Computed values

crystal  space group  system  method  remark  result
Zr2NCl  P-6m2  +1.2% biaxial strain in the (0001) plane  DFT-PBE  -  theoretical E_gap 0.00 eV
NbHfN₂  C2  -  DFT-r2SCAN  -  volume per atom 11.2 A^3/atom
HfZr2TiSi8  Amm2  -  PET-OMAD-S (machine-learned potential)  -  min. optical phonon freq. at Γ (imag. as negative) 140.2 cm⁻¹
NbTaCrC₃  Amm2  ferromagnetic  RPBE  doubtful  mean density of states in a window of roughly ±0.4 eV centred on EF 0.407 states/eV per atom; spin polarisation near the Fermi level 20.99 %